DFT results

Calculations on a shorted metal-ferroelectric-metal structure of Pca2_1 HfO<sub>2</sub>(001) with Ti-terminated TiN(111) as top and bottom electrodes (8 cation planes thick, rock-salt TiN strained to fit the film, abrupt single-domain model, polarization counted from cubic fluorite, with 1 O removed for each outermost cation at its top interface, polarized toward the top interface) with PBEsol with a finer k-mesh on r2SCAN+rVV10 geometries (remark: not checked against measurements; an energy is sensitive to spin; includes any change in the interface's reconstruction) yield an energy of the oxygen-poor interface relative to the stoichiometric one (uncorrected, chemical potential set by O<sub>2</sub> at 0 K) of 5.27 eV per O removed.